First-principles data

Formula & Space group & System & Theory & Remark & Result \\
\hline
CuCdSi3As5 & C2 & - & r2SCAN+rVV10 & - & cell volume per atom 22 Å3/atom \\
monoclinic As$_2$BaO$_{10}$V$_2$ & Cc, no. 9 & - & r2SCAN+U & - & formation energy from the elements -2.2 eV atom⁻¹ \\
trigonal ordered Sc$_{0.2}$In$_{0.8}$N & P3m1, no. 156 & - & PET-MAD, harmonic, on a structure that the potential relaxed and DFT didn't & - & frequency of the softest zone-centre optic mode with a machine-learning interatomic potential (negative when imaginary) 9 cm-1; MLIP highest zone-center phonon frequency without the non-analytical correction 605 cm-1; lowest cell-doubling zone-boundary phonon frequency (MLIP, imaginary modes shown as negative) 4 cm-1; frequency of the most unstable phonon mode with a machine-learned interatomic potential (negative, or 0 if all modes are stable) 0 cm-1; phonon ω$_{max}$ (MLIP) 655 cm-1; average phonon frequency from a machine-learning interatomic potential 339 cm-1 \\
monoclinic Ni$_2$O$_5$Rb$_2$ & C2, no. 5 & - & r2SCAN+U & - & maximum local magnetic moment 1.81 Bohr magnetons; magnetization 0.00 T \\
Rb3SbTe3Se & R3m & - & r2SCAN+rVV10 & - & cell volume per atom 40 Å3/atom \\
rhombohedral C$_4$CaFe$_2$O$_{12}$ & R-3, no. 148 & - & r2SCAN+U & - & density 3.21 g/cm^3 \\
(103)-oriented orthorhombic MgS$_4$Sb$_2$ surface & Pnma, no. 62 & - & r2SCAN+rVV10 & - & surface energy σ 0.4 J m⁻² \\
SnNbF6 & P21/c & - & r2SCAN+rVV10 & - & formation energy from the elements -2.9 eV atom⁻¹ \\
orthorhombic O$_5$Ti$_2$Y & Pmn2$_1$, no. 31 & - & r2SCAN+U & - & bulk modulus B 103 GPa \\
monoclinic NbPd$_2$Se$_5$Y & P2$_1$/c, no. 14 & - & r2SCAN+rVV10 & - & formation energy from the elements -1.0 eV atom⁻¹ \\
orthorhombic Bi$_2$NiSe$_5$Sr & Pnma, no. 62 & - & DFT (r2SCAN) & - & cell volume per atom 26 Å3/atom \\
trigonal LaO$_6$SnTa & P312, no. 149 & - & r2SCAN+rVV10 & - & formation energy from the elements -3.0 eV atom⁻¹ \\
monoclinic Co$_5$La$_4$Ru & C2/m, no. 12 & - & DFT (r2SCAN) & - & formation energy from the elements -0.1 eV atom⁻¹ \\
monoclinic CaFe$_8$In$_4$O$_{24}$V$_2$ & C2/m, no. 12 & - & r2SCAN+U & - & shear modulus G 59 GPa; Young modulus 158 GPa \\
Sc2ZnAl3 & Fmmm & (102) surface & DFT (r2SCAN) & - & work function Φ 4.0 eV \\
GeV2Se5 & P-1 & - & r2SCAN+rVV10 & the magnetic order is undecided & maximum local magnetic moment 1.93 Bohr magnetons; magnetization 0.11 T; magnitude of the spin polarisation of the Fermi-level density of states 71 %; energy gain of the FM state over the most stable alternative spin configuration -12 meV per magnetic atom \\